DFT results

## Ba₂FeTaO₆ (Fm3̄m, #225)
r2SCAN+U results
largest site-resolved magnetic moment: 4.05 Bohr magnetons
μ_0M_s: 0.00 T
FM stabilisation energy against the most favourable competing order: -22 meV per magnetic atom

## Li₂GdBiI₆ (P2₁/m, #11)
r2SCAN+D4 results
remark: the magnetic order is undecided
largest site-resolved magnetic moment: 6.99 Bohr magnetons
μ_0M_s: 0.00 T
FM stabilisation energy against the most favourable competing order: 0.0 meV per magnetic atom

## PdCrCl₆ (C2, #5)
r2SCAN+U+rVV10 results
remark: the magnetic order is undecided
largest site-resolved magnetic moment: 2.69 Bohr magnetons
μ_0M_s: 0.13 T
FM stabilisation energy against the most favourable competing order: -18 meV per magnetic atom

## LiMnCl₃ (P6₃22, #182)
r2SCAN+U results
largest site-resolved magnetic moment: 4.52 Bohr magnetons
μ_0M_s: 0.00 T
FM stabilisation energy against the most favourable competing order: -22 meV per magnetic atom